Simulation summary

Within r2SCAN+rVV10, the reaction Si-Si + CH3OH → Si-OCH3 + H-Si of one molecule with one Si-Si bond in a-Si:H supercell of composition H₁₂Si₁₀₈ (hydrogen atomic fraction 10%) (typical homopolar bond of 2.29 Å, target Si with 2 H and 2 Si neighbours, departing Si with 4 Si neighbours making 101°, 103°, 132° with the bond) (remark: a learned potential made the glass; other bonds change too; some cells of the glass have a lower form; the highest of 2 saddles; the attacked bond doesn't fully break; a higher saddle may lie on the way) is found to have a zero-point correction to the transition-state energy (relative to the free gas and the empty glass) of -0.11 eV.

The reaction Si-O + HCl → Si-Cl + H-O of one molecule with one Si-O bond in densified amorphous SiO2 (at one 1.62 Å bond picked as typical, with the attacked Si bonded to 4 O, and the leaving O to 2 Si at an angle of 137° to the bond) was studied in r2SCAN+rVV10 (remark: the glass is a bond-switching model; the highest of 2 saddles; rough, as the saddle's unstable mode wasn't resolved), where its zero-point correction to the transition-state energy (relative to the free gas and the empty glass) equals 0.14 eV.